First-principles data

K₂SrSnTe₄ (No. 121), +1.5% uniaxial strain along [100], other dimensions held / HSE06 / theoretical minimum direct band gap: 1.770 eV
Al₃B₄N₇ (No. 160), at 10 GPa / optB88-vdW / theoretical minimum direct band gap: 4.244 eV
KNa₂BiBr₆ (No. 146) / TASK / theoretical minimum direct band gap: 4.902 eV
1T-HfS2 (P-3m1), +3% shear strain between [1-100] and [11-20] / HSE06+D3(BJ) / theoretical minimum direct band gap: 2.712 eV
ScCd₃AlO₆ (No. 160) / DD-r2SCANH / theoretical minimum direct band gap: 2.929 eV
BeHg₃TeS₃ (No. 160), -1.6% uniaxial strain along [1-100] / mBEEF / theoretical minimum direct band gap: 0.868 eV
Mg2CdZn2Se5 (R3m), +1.5% biaxial strain in the (0001) plane, other dimensions held / DD-r2SCANH / theoretical minimum direct band gap: 2.699 eV
ordered Hf₀.₅Ti₀.₅SiO₄ (No. 21), -2.25% uniaxial strain along [010] / GGA-PBEsol / theoretical minimum direct band gap: 2.493 eV
MgLi₂SnSSe₃ (No. 8) / BEEF-vdW / theoretical minimum direct band gap: 1.508 eV
AgAsSe₂ (No. 160) / HSE06 / theoretical minimum direct band gap: 1.060 eV [measured: AgAsSe2 (rocksalt (B1), Fm-3m): band gap 0.9 eV]
La₂YAlO₆ (No. 148) / HSE06 / theoretical minimum direct band gap: 6.285 eV
BeMg3Se4 (I-42m), on the lattice of BeMg3S4 / HSE06 / theoretical minimum direct band gap: 3.744 eV
BeZnTe₂ (No. 156), -2.25% biaxial strain in the (0001) plane, other dimensions held / HSE06 / theoretical minimum direct band gap: 2.862 eV
Mg₂BN₂Cl (No. 15) / HSE06 / theoretical minimum direct band gap: 5.256 eV
Ba₃AlO₄F (No. 140) / DD-r2SCANH / theoretical minimum direct band gap: 6.869 eV
ordered Ga₀.₅Al₀.₅BN₂ (No. 160), -1% biaxial strain in the (0001) plane / DSH / theoretical minimum direct band gap: 5.680 eV
Ti2N2O (I4/mmm) / r2SCAN+rVV10 / theoretical minimum direct band gap: 1.400 eV
Rb₂ZrCl₆ (No. 148), +1.2% biaxial strain in the (11-20) plane / HSE06+D3(BJ) / theoretical minimum direct band gap: 4.874 eV / strain energy per atom: 0.798 meV per atom / mean in-plane stress σ_∥ (positive = tensile): 0.376 GPa
TlVF₆ (No. 166), on the lattice of TlTaF6 / GW (G0W0@r2SCAN) / theoretical minimum direct band gap: 6.889 eV
ScZnAsO (No. 129) / HSE06 / theoretical minimum direct band gap: 1.749 eV
AgPbCl₃ (No. 6) / HSE06 / theoretical minimum direct band gap: 4.278 eV
ordered NaInTe₀.₅Se₁.₅ (No. 5) / HSE06 / theoretical minimum direct band gap: 2.295 eV
NaYSeTe (I212121) / vdW-DF-C09 / theoretical minimum direct band gap: 2.346 eV
GaBNAs (P-6m2), at 0.5 GPa / HSE06+D3(BJ) / theoretical minimum direct band gap: 0.572 eV
NH₄I (No. 44), on the lattice of NH4At / mBEEF / theoretical minimum direct band gap: 4.464 eV
KTl₂TaO₄ (No. 8), -1.5% biaxial strain in the (001) plane, other dimensions held / GGA-PBEsol / theoretical minimum direct band gap: 3.050 eV
GaAl₂PAs₂ (No. 156), -1.2% biaxial strain in the (0001) plane / HSE06 / theoretical minimum direct band gap: 2.428 eV / strain energy per atom: 3.740 meV per atom / mean in-plane stress σ_∥ (positive = tensile): -2.276 GPa
BeAg₂GeTe₃Se (No. 1), on the lattice of BeAg2SnTe3Se / SCAN+rVV10 / theoretical minimum direct band gap: 0.482 eV
BiInO₃ (No. 8) / r2SCAN-L / theoretical minimum direct band gap: 3.066 eV
CaGeTe₂ (No. 6) / GW (G0W0@HSE06) / theoretical minimum direct band gap: 1.416 eV
MgZn₂WAs₄ (No. 121) / HISS (remark: doubtful) / theoretical minimum direct band gap: 0.791 eV
KLi₂Sb (No. 225) / GW (G0W0@PBE) / theoretical minimum direct band gap: 2.682 eV